{"formula": "amorphous InGaZnO₄ quenched at 270 K/ps", "case": "In atom (neighbours O at 2.03, 2.05, 2.21, 2.25 and 2.31 Å; nearest metal Ga at 2.88 Å; 2.4 Å from the defect) at an O vacancy (charge +2; the missing O was bonded to 2 In and 2 Zn; nearest metals In at 2.2 Å, In at 2.4 Å, Zn at 2.7 Å, Zn at 2.9 Å and Zn at 3.1 Å)", "xc": "r2SCAN ΔSCF", "remark": "not checked against measurements; a learned potential made the glass; without the cell's charged background, about 0.2 eV higher per unit of positive charge", "In 3d binding energy relative to the average for indium in the defect-free film [eV]": 0.59}